When tetragonal MgFeRh₂ [P4/mmm, no. 123] is calculated with r²SCAN, the mean Bader basin volume V_Bader of Mg is 5.1 Å3, the mean Bader basin volume V_Bader of Fe is 10.3 Å3 and the mean Bader basin volume V_Bader of Rh is 20.4 Å3.
When orthorhombic La₄NiIr₃ [Pmm2, no. 25] is calculated with r²SCAN, the mean Bader basin volume V_Bader of La is 22.0 Å3, the mean Bader basin volume V_Bader of Ni is 20.7 Å3 and the mean Bader basin volume V_Bader of Ir is 27.2 Å3.